Gold-site lithium (LiAu) (next to 9 Au and 3 Cu) in Au₅Cu in P-62m (site fraction 1/30) was studied in r²SCAN (remark: doubtful: the average over energy may be far from the value at the Fermi level itself, and can even change the other way), where its mean density of states in a window of roughly ±0.4 eV centred on E_F equals 0.309 states/eV per atom. MgMnAu₂ in P4/mmm was studied in GGA-PBEsol, where its lowest q = 0 optical phonon frequency ν_opt (minus sign if imaginary) equals 71.99 cm⁻¹. Within GGA-PBEsol, a (001)-oriented PbF₃ surface in Fm-3m (9.0 Å slab) is found to have a calculated bandgap energy of 2.38 eV. Within r²SCAN, a (100)-oriented Sr₂Sc₂Bi₂S surface in I4/mmm (12.2 Å slab) is found to have a surface energy γ of 0.63 J m⁻². Within r²SCAN, a neutral nickel antisite on the germanium site (NiGe) (site 2 of 3) in SrNiGe₂ in P2/m (32-atom simulation cell, with respect to the elemental phases) is found to have a formation enthalpy of 0.85 eV. Within DFT-LDA, a (100)-oriented PtAu surface in Cmmm (6.9 Å slab) is found to have a mean density of states in a window of roughly ±0.2 eV centred on E_F of 0.900 states/eV per atom. scheelite-type BaWO₄ in I4₁/a was studied in G0W0+BSE, where its electron–hole binding energy of the lowest direct excitonic state equals 2.046 eV, its optical gap (lowest bright exciton) equals 5.723 eV and its BSE refractive index at 589 nm equals 1.851. In the lab, BaWO4 (I41/a) shows a refractive index of 1.84 (tetragonal, at 1064 nm). Within GGA-PBEsol, a (11-20)-oriented LaCo₂ surface in P6/mmm (3.9 Å slab) is found to have a mean density of states in a window of roughly ±0.2 eV centred on E_F of 1.622 states/eV per atom, an electron spin polarization in an energy window around E_F of -64.46 % and a largest on-site spin moment of 1.300 Bohr magnetons. The (110) surface of Sc3RuPt2 in P4/mmm (9.3 Å film) was studied in r²SCAN, where its nearest-neighbor distance averaged over all atoms equals 2.708 Å, its film thickness measured between the outermost atomic centers equals 7.128 Å and its shortest interatomic distance equals 2.613 Å. a (0001)-oriented Pt₈Ag surface in P-31m (20.4 Å slab) was studied in MS1 (remark: doubtful: it includes the strain energy of another functional's geometry), where its surface energy γ equals 1.71 J m⁻². The (100) surface of Au4AgSn in C2/m (9.6 Å film) was studied in HISS (remark: doubtful), where its mean density of states in a window of roughly ±0.2 eV centred on E_F equals 0.230 states/eV per atom. The (110) surface of La4YAu5 in P4/mmm (5.2 Å film) was studied in HSE, where its calculated bandgap energy equals 0.00 eV. Ca₃Ag₆SnSi₅ in Fmm2 was studied in r²SCAN, where its mean density of states in a window of roughly ±0.4 eV centred on E_F equals 0.288 states/eV per atom and its formation energy referenced to the I4/mmm phases of CaAg₂Si₂ and CaAg₂Sn₂ equals 14.74 meV/atom. GaGeTe₃ in P-31m was studied in rVV10, where its calculated bandgap energy equals 0.00 eV. Within optB86b-vdW, a (101)-oriented film of PtSi (approximately 8 Å thick, with Ni on the outermost Pt sites) is found to have a calculated bandgap energy of 0.00 eV. Ba₃Sr₃S₂Te₂Se₂ in P2/m was studied in PBEsol+D3(BJ), where its volume per atom equals 32.6 Å^3/atom. Sc₉Al₃O₂ in P-3m1 was studied in AM05, where its mean density of states in a window of roughly ±0.4 eV centred on E_F equals 0.842 states/eV per atom. Fe₂IrRh₆ in C2/m was studied in MACE-MPA-0 (machine-learned potential), where its incompressibility equals 242 GPa. Within DFT-LDA, AgZnAsO4 in I-4 is found to have a calculated bandgap energy of 0.88 eV. Sr₂GeAsSb in P-1 was studied in r²SCAN, where its lattice parameter a equals 4.448 Å, its unit cell dimension b equals 7.426 Å, its cell length c equals 10.17 Å, its density equals 4.602 g cm⁻³, its nearest-neighbor distance averaged over all atoms equals 2.729 Å and its shortest interatomic distance equals 2.416 Å. Ba2Nb2O7 in C2/m was studied in r²SCAN, where its lattice parameter a equals 7.996 Å, its unit cell dimension b equals 10.50 Å and its cell length c equals 5.456 Å. Within GGA-PBEsol, Zr6SeS3 in Amm2 is found to have an incompressibility of 105 GPa. Within r2SCAN+D4+SOC, a rubidium dopant on a potassium site in KTe3O6F in R-3, no. 148 (sublattice concentration 1/4) is found to have a substitutional energy of 0.04 eV. Titanium-site iron (FeTi) (site 2 of 2) in Zr₄Ti₃N₇ in P-1 (site fraction 1/6) was studied in r²SCAN, where its mean density of states in a window of roughly ±0.4 eV centred on E_F equals 0.367 states/eV per atom, its electron spin polarization in an energy window around E_F equals -10.58 %, its net spin magnetic moment per cell equals 3.215 Bohr magnetons and its largest on-site spin moment equals 3.318 Bohr magnetons.